Relaxed structures from a DFT study of C on O's site next to La on Zr's site in HfZrO4 (Pc); polar orthorhombic phase, Hf and Zr in alternate (001) planes, at a 4-fold site of O

They can include metastable forms, forms that only their symmetry keeps from distorting, and reference structures, such as a clean host or a free molecule. Many lattices were held, and may come from another functional. Learned potentials proposed many of the starting structures, and made any amorphous part.

A supercell with the defect (1 C, 16 Hf, 1 La, 63 O and 15 Zr atoms, charge +1), relaxed in r2SCAN:
96
Lattice="10.5309 0 -0.0159 -0.0154 5.0511 10.1562 5.2654 -10.1022 -0.008" pbc="T T T"
Hf 5.449 -8.926 0.028
Hf 8.123 -1.149 0.011
Hf 13.251 -6.256 0.051
Hf 4.983 -3.621 0.272
O 6.706 -5.097 0.87
O 9.343 -4.849 1.238
O 9.29 0.172 1.237
O 11.91 -5.219 1.282
O 1.421 -0.178 1.26
O 6.66 -0.236 1.283
O 4.02 0.185 1.259
O 3.954 -4.948 1.409
O 3.424 -2.295 1.617
O 11.175 -7.97 1.797
O 8.558 -7.18 1.833
O 11.233 -2.852 1.8
O 8.599 -2.152 1.807
O 5.956 -7.962 1.855
O 13.732 -7.229 1.945
O 5.944 -2.887 1.965
Zr 10.389 -6.24 2.538
Zr 7.783 -3.846 2.501
Zr 5.006 -6.345 2.596
Zr 12.968 -3.859 2.574
Zr 10.388 -1.169 2.551
Zr 5.091 -1.137 2.588
Zr 7.687 1.15 2.583
Zr 2.49 1.181 2.569
O 6.511 -5.269 3.629
O 11.752 -5.234 3.815
O 9.141 -4.854 3.775
O 1.248 -0.19 3.82
O 3.869 0.179 3.822
O 9.127 0.19 3.808
O 3.838 -4.87 3.861
O 6.477 -0.204 3.873
O 12.429 -2.832 4.34
O 4.522 -2.207 4.345
O 12.433 -7.911 4.382
O 9.832 -7.237 4.371
O 15.07 -7.247 4.389
O 7.233 -2.896 4.351
O 9.824 -2.169 4.363
O 1.92 2.179 4.377
Hf 8.084 -6.228 5.016
Hf 5.46 -3.906 5
Hf 13.316 -6.206 5.066
Hf 10.704 -3.862 5.059
Hf 2.842 -1.17 5.137
Hf 8.086 -1.182 5.08
Hf 10.732 1.154 5.066
Hf 5.45 1.196 5.153
O 6.665 -5.33 6.239
O 11.937 -5.236 6.314
O 14.594 -4.87 6.318
O 9.282 -4.83 6.279
O 11.943 -0.203 6.335
O 9.371 0.192 6.316
O 3.984 0.292 6.339
O 6.833 -0.063 6.352
O 6.015 -3.007 6.75
O 11.198 -2.931 6.889
O 3.27 -2.206 6.886
O 8.593 -2.124 6.907
O 0.669 2.147 6.905
O 3.318 2.923 6.873
O 8.59 2.934 6.896
O 5.993 2.182 6.963
Zr 10.352 -6.201 7.541
Zr 7.718 -3.866 7.507
Zr 15.667 -6.208 7.569
Zr 13.021 -3.882 7.59
Zr 10.43 -1.189 7.583
Zr 2.473 1.201 7.614
Zr 7.895 1.219 7.575
La 5.264 -1.152 7.847
O 9.234 0.183 8.843
O 11.809 -5.365 8.898
O 6.514 -5.172 8.852
O 9.136 -4.767 8.859
O 14.43 -4.842 8.888
O 11.758 -0.2 8.901
O 3.697 0.288 9.077
O 7.054 -2.68 9.315
O 12.428 -2.924 9.434
O 9.879 -2.22 9.44
O 1.843 2.279 9.413
O 9.721 2.835 9.393
O 4.479 2.998 9.351
C 6.675 0.455 9.598
O 7.144 1.875 9.619
O 4.445 -2.195 9.786
Hf 10.723 -3.947 10.129
Hf 8.254 -1.221 10.118
Hf 10.726 1.192 10.124
Hf 2.77 3.971 10.094

A supercell with the defect (1 C, 16 Hf, 1 La, 63 O and 15 Zr atoms, charge +1), relaxed in HSE06:
96
Lattice="10.5309 0 -0.0159 -0.0154 5.0511 10.1562 5.2654 -10.1022 -0.008" pbc="T T T"
Hf 10.735 -8.991 -0.016
Hf 5.443 -8.921 0.037
Hf 8.125 -1.154 0.016
Hf 13.25 -6.265 0.061
Hf 4.972 -3.634 0.288
O 6.736 -5.039 0.822
O 9.354 -4.861 1.245
O 9.304 0.157 1.241
O 11.921 -5.213 1.293
O 1.433 -0.163 1.269
O 6.673 -0.219 1.29
O 4.031 0.17 1.268
O 3.968 -4.965 1.429
O 3.428 -2.316 1.613
O 11.182 -7.952 1.785
O 5.962 -7.937 1.838
O 8.563 -7.195 1.808
O 11.245 -2.84 1.794
O 8.611 -2.168 1.792
O 13.743 -7.255 1.928
O 5.96 -2.859 1.934
Zr 10.379 -6.24 2.544
Zr 7.777 -3.837 2.51
Zr 4.986 -6.366 2.636
Zr 12.964 -3.865 2.587
Zr 10.383 -1.173 2.558
Zr 5.088 -1.14 2.594
Zr 7.677 1.15 2.594
Zr 2.484 1.187 2.576
O 6.481 -5.246 3.618
O 11.728 -5.224 3.823
O 9.115 -4.869 3.78
O 1.225 -0.175 3.822
O 3.842 0.161 3.82
O 9.105 0.172 3.809
O 3.809 -4.892 3.878
O 6.453 -0.191 3.875
O 7.163 -7.905 4.348
O 9.812 -7.256 4.346
O 7.217 -2.881 4.325
O 12.415 -2.824 4.326
O 4.508 -2.225 4.323
O 9.809 -2.184 4.343
O 12.418 -7.9 4.369
O 15.048 -7.268 4.393
Hf 8.084 -6.238 5.033
Hf 5.454 -3.903 5.011
Hf 13.301 -6.214 5.093
Hf 10.698 -3.856 5.07
Hf 2.839 -1.181 5.144
Hf 8.081 -1.19 5.086
Hf 10.732 1.152 5.082
Hf 5.442 1.204 5.162
O 6.676 -5.319 6.247
O 11.943 -5.222 6.33
O 14.606 -4.879 6.331
O 9.294 -4.843 6.293
O 11.953 -0.196 6.344
O 9.38 0.179 6.322
O 3.989 0.283 6.345
O 6.837 -0.061 6.356
O 6.041 -2.989 6.731
O 11.214 -2.91 6.873
O 3.286 -2.227 6.868
O 8.613 -2.143 6.888
O 0.686 2.158 6.897
O 6.006 2.204 6.936
O 3.334 2.905 6.861
O 8.605 2.923 6.899
Zr 7.719 -3.863 7.517
Zr 10.353 -6.206 7.561
Zr 15.667 -6.209 7.582
Zr 13.02 -3.878 7.6
Zr 10.433 -1.19 7.592
Zr 2.473 1.2 7.626
Zr 7.898 1.211 7.575
La 5.263 -1.152 7.85
O 9.234 0.179 8.843
O 11.795 -5.351 8.906
O 6.507 -5.16 8.858
O 14.416 -4.853 8.89
O 9.124 -4.782 8.868
O 11.751 -0.192 8.906
O 3.689 0.273 9.087
O 7.047 -2.661 9.296
O 4.472 2.979 9.348
O 12.41 -2.91 9.416
O 9.863 -2.227 9.423
O 1.842 2.283 9.402
O 9.736 2.841 9.395
C 6.679 0.511 9.572
O 7.168 1.902 9.569
O 4.426 -2.216 9.753
Hf 8.252 -1.215 10.113
Hf 10.729 1.199 10.136
Hf 2.769 3.963 10.106

A supercell with the defect (1 C, 16 Hf, 1 La, 63 O and 15 Zr atoms, charge +1), relaxed in PBEsol:
96
Lattice="10.5309 0 -0.0159 -0.0154 5.0511 10.1562 5.2654 -10.1022 -0.008" pbc="T T T"
Hf 5.446 -8.929 0.026
Hf 8.121 -1.156 0.006
Hf 13.248 -6.261 0.054
Hf 4.972 -3.625 0.288
O 6.709 -5.063 0.836
O 9.343 -4.852 1.245
O 9.288 0.168 1.244
O 11.91 -5.219 1.293
O 1.42 -0.177 1.267
O 6.658 -0.238 1.289
O 4.017 0.182 1.267
O 3.95 -4.957 1.426
O 3.429 -2.305 1.611
O 5.959 -7.955 1.848
O 11.177 -7.968 1.791
O 8.557 -7.184 1.822
O 11.239 -2.849 1.8
O 8.603 -2.161 1.803
O 13.733 -7.242 1.941
O 5.95 -2.88 1.965
Zr 10.383 -6.241 2.535
Zr 7.781 -3.849 2.501
Zr 10.384 -1.168 2.547
Zr 4.989 -6.359 2.616
Zr 12.962 -3.862 2.579
Zr 5.085 -1.135 2.586
Zr 7.681 1.14 2.583
Zr 2.486 1.181 2.566
O 6.503 -5.269 3.624
O 11.744 -5.236 3.822
O 9.134 -4.856 3.779
O 1.246 -0.194 3.823
O 3.864 0.179 3.826
O 9.124 0.187 3.812
O 3.828 -4.876 3.872
O 6.472 -0.207 3.875
O 7.233 -2.901 4.344
O 12.429 -2.836 4.338
O 4.518 -2.211 4.333
O 7.179 -7.923 4.358
O 12.432 -7.915 4.375
O 15.061 -7.252 4.395
O 9.827 -7.24 4.359
O 9.823 -2.169 4.354
Hf 8.084 -6.229 5.016
Hf 5.459 -3.907 4.998
Hf 13.307 -6.209 5.076
Hf 10.702 -3.861 5.06
Hf 2.845 -1.173 5.138
Hf 8.084 -1.187 5.079
Hf 10.736 1.147 5.067
Hf 5.448 1.195 5.152
O 6.665 -5.327 6.246
O 11.935 -5.231 6.325
O 14.596 -4.87 6.329
O 9.28 -4.831 6.287
O 11.944 -0.202 6.344
O 9.369 0.189 6.323
O 6.826 -0.071 6.356
O 3.985 0.289 6.35
O 6.021 -2.993 6.743
O 11.205 -2.922 6.884
O 3.282 -2.21 6.883
O 8.603 -2.129 6.903
O 0.677 2.149 6.902
O 6 2.191 6.948
O 3.323 2.916 6.867
O 8.593 2.934 6.904
Zr 10.349 -6.2 7.541
Zr 7.71 -3.864 7.505
Zr 15.663 -6.21 7.572
Zr 13.02 -3.88 7.591
Zr 10.427 -1.187 7.584
Zr 2.473 1.197 7.616
Zr 7.89 1.209 7.567
La 5.262 -1.147 7.856
O 9.236 0.189 8.846
O 11.802 -5.361 8.9
O 6.513 -5.17 8.854
O 9.131 -4.768 8.862
O 14.425 -4.844 8.892
O 11.757 -0.201 8.906
O 3.695 0.279 9.086
O 7.046 -2.672 9.301
O 4.48 2.992 9.345
O 12.425 -2.925 9.427
O 9.878 -2.219 9.43
O 1.848 2.274 9.409
O 9.739 2.847 9.397
C 6.685 0.499 9.576
O 7.162 1.896 9.6
O 4.439 -2.2 9.776
Hf 10.723 -3.949 10.127
Hf 8.254 -1.217 10.108
Hf 10.73 1.194 10.126
Hf 2.772 3.97 10.091

A supercell with the defect (1 C, 16 Hf, 1 La, 63 O and 15 Zr atoms, charge +1), relaxed in RPBE:
96
Lattice="10.5309 0 -0.0159 -0.0154 5.0511 10.1562 5.2654 -10.1022 -0.008" pbc="T T T"
Hf 5.449 -8.927 0.02
Hf 13.247 -6.256 0.042
Hf 8.121 -1.149 0
Hf 4.984 -3.62 0.258
O 6.683 -5.128 0.873
O 9.329 -4.84 1.235
O 9.269 0.187 1.235
O 11.895 -5.229 1.277
O 6.642 -0.258 1.278
O 1.404 -0.191 1.256
O 4.004 0.201 1.257
O 3.935 -4.937 1.4
O 3.412 -2.275 1.641
O 11.164 -7.987 1.815
O 11.22 -2.86 1.818
O 8.587 -2.143 1.824
O 5.949 -7.981 1.879
O 8.544 -7.172 1.85
O 13.717 -7.217 1.97
O 5.931 -2.909 1.99
Zr 10.386 -6.243 2.527
Zr 7.784 -3.855 2.488
Zr 10.383 -1.161 2.542
Zr 5.007 -6.339 2.571
Zr 12.964 -3.858 2.565
Zr 5.085 -1.138 2.577
Zr 7.683 1.142 2.572
Zr 2.49 1.174 2.564
O 6.527 -5.292 3.614
O 11.762 -5.25 3.803
O 3.852 -4.855 3.844
O 9.154 -4.84 3.763
O 1.264 -0.211 3.812
O 3.885 0.195 3.819
O 9.139 0.205 3.799
O 6.489 -0.224 3.866
O 9.854 -7.218 4.386
O 15.096 -7.223 4.395
O 7.257 -2.923 4.367
O 12.453 -2.855 4.358
O 4.541 -2.187 4.361
O 9.845 -2.147 4.378
O 1.946 2.152 4.395
O 7.189 2.164 4.406
Hf 8.084 -6.226 5.002
Hf 13.32 -6.208 5.049
Hf 5.464 -3.908 4.985
Hf 10.706 -3.865 5.049
Hf 2.848 -1.17 5.136
Hf 8.086 -1.183 5.074
Hf 5.45 1.19 5.147
Hf 10.733 1.154 5.053
O 6.651 -5.342 6.231
O 11.926 -5.248 6.307
O 14.58 -4.858 6.311
O 9.268 -4.82 6.271
O 11.933 -0.211 6.332
O 9.358 0.203 6.312
O 3.98 0.296 6.345
O 6.818 -0.079 6.359
O 5.994 -3.012 6.765
O 11.189 -2.943 6.908
O 3.265 -2.19 6.917
O 8.582 -2.114 6.929
O 11.188 2.139 6.905
O 3.307 2.933 6.891
O 8.574 2.943 6.914
O 5.98 2.168 6.986
Zr 10.351 -6.197 7.527
Zr 7.71 -3.87 7.492
Zr 15.661 -6.204 7.556
Zr 13.021 -3.885 7.577
Zr 10.426 -1.187 7.571
Zr 2.47 1.198 7.603
Zr 7.884 1.215 7.57
La 5.266 -1.149 7.852
O 6.518 -5.187 8.839
O 9.139 -4.747 8.846
O 9.235 0.194 8.835
O 11.818 -5.377 8.882
O 14.44 -4.825 8.879
O 11.765 -0.212 8.889
O 3.71 0.295 9.06
O 7.061 -2.698 9.317
O 1.864 2.26 9.43
O 9.737 2.854 9.404
O 4.505 3.029 9.366
O 12.455 -2.949 9.452
O 9.906 -2.202 9.452
C 6.678 0.439 9.595
O 7.149 1.862 9.636
O 4.475 -2.162 9.819
Hf 10.725 -3.954 10.118
Hf 8.253 -1.228 10.109
Hf 10.726 1.191 10.116
Hf 2.769 3.976 10.084
